Calculations on ordered Ga₀.₂₅Al₀.₇₅As₀.₂₅Sb₀.₇₅ (R3m, no. 160) with PET-OMat-S (machine-learned potential) yield an elastic constant C44 of 26.67 GPa, a Poisson's ratio (Hill average) of 0.256, a Vickers hardness (empirical estimate) of 4.522 GPa, a longitudinal speed of sound in a polycrystal of 4.598 km/s, a transverse speed of sound in a polycrystal of 2.635 km/s and an elastic Debye temperature of 285.6 K.

Calculations on HfTiSbP (P63mc) with PET-OMat-S (machine-learned potential) yield an elastic constant C44 of 103.7 GPa.